First-principles data

Within DFT (PBEsol), Au<sub>2</sub>NiIn in Pmmm (remark: without LO-TO splitting) is found to have a highest optical phonon frequency at Γ of 175 1/cm.

Within PET-OMat-S (machine-learned potential), Ti<sub>3</sub>TaCo<sub>8</sub> in R3m (remark: without LO-TO splitting) is found to have a highest optical phonon frequency at Γ of 362 1/cm.